First-principles data

| formula | space group | case | theory | electron drift mobility in the PV cell [cm²/Vs] | hole drift mobility in the PV cell [cm²/Vs] |
|---|---|---|---|---|---|
| orthorhombic CdInAsS | Pca2₁ | light: sun, lifetime: 1, gap: HSE06, bands: semilocal | AMSET (on r²SCAN's bands) | 1224.2 | 43.6 |